Simulation summary

Compound & System & Method & Remark & Ground-state partial charge on Ta from Bader analysis [e] & Q_Bader of Ta (final state, incl. core-hole charge) [e] \\
\hline
bare Ta(110) & surface Ta atom (bonded to 10 Ta, and to 2 F of the adsorbate; level with the adsorbate-free surface's top heavy atom) beside reacted WF6 (split into F4W (on Ta) and 2 × F (on Ta)), coverage 0.81 per nm² & r²SCAN on r²SCAN+rVV10 geometries & other products may be lower & 0.40 & -0.27 \\